Compound	Space group	Case	lab value	Method	Remark	Result
tetragonal TaWCo6	I4mm, #107	-	-	DFT-HSE06	doubtful: it includes the strain energy of another functional's geometry	E_f 0.41 eV/atom
orthorhombic Al4GaNP4	Imm2, #44	+2% strain applied along the [001] axis	-	HSE06@PBE	-	theoretical bandgap 1.29 eV
cubic NiAl2	Fm-3m, #225	fixed PdAl2 cell	-	HSEsol	-	theoretical bandgap 0.00 eV
tetragonal PdAl2Br4Cl2	I4/mmm, #139	-	-	MVS	-	mean density of states in a window of roughly ±0.2 eV centred on EF 0.303 states/eV per atom
tetragonal Y2Sc2O	P4/mmm, #123	at p = 8 GPa	-	rev-vdW-DF2	-	mean density of states in a window of roughly ±0.2 eV centred on EF 0.991 states/eV per atom
rhombohedral Na2InBiCl6	R3, #146	-	-	PET-OMat-S (machine-learned potential)	-	compression modulus 17 GPa
orthorhombic YF3	Pmmn, #59	-	-	DD-r2SCANH	-	theoretical direct gap Eg,dir 11.57 eV
cubic C4H6AuF6N2P	Pa-3, #205	-1% strain applied along the [110] axis	-	rVV10	doubtful	mh* (harmonic average over directions) 4.441 m0
PbRu2S6	P-31m	-	-	r2SCAN+SOC	-	average volume per atom 18.8 Å^3/atom
monoclinic Ga4Al4AsPSb6	Cm, #8	-	-	PET-OMat-S (machine-learned potential)	-	average volume per atom 28.3 Å^3/atom
rhombohedral ZrTaFe3Co	R3m, #160	-	-	PET-OMat-S (machine-learned potential)	-	average volume per atom 13.6 Å^3/atom
monoclinic LiFeBr2I2	C2, #5	(001) in-plane biaxial strain of -0.75%	-	DFT-PBEsol	doubtful	CBM effective mass 3.77 m0
tetragonal MgV2O4	I4_1/amd, #141	at p = 10 GPa	-	PBEsol+DMFT	-	largest long-lived d-shell local moment in the paramagnetic state 1.837 μ_B; largest instantaneous d-shell magnetic moment 2.117 μ_B
orthorhombic Cu2GaAlSe4	Aem2, #39	-	CuAl0.5Ga0.5Se2 (alloy): band gap 2.21 eV (single crystal, 10 K, from A exciton series, wavelength-modulated reflectivity)	DFT-HSE06	-	theoretical bandgap 0.83 eV
cubic LiAg2F4	Fd-3m, #227	-	-	DFT-r2SCAN	-	lattice parameter a 9.129 Å; density 5.215 g cm⁻³; mean NN distance 2.021 Å
tetragonal Al5Pt4Mn	P4/mmm, #123	-	-	DFT-PBEsol	-	total magnetic moment per atom 0.19 Bohr magnetons per atom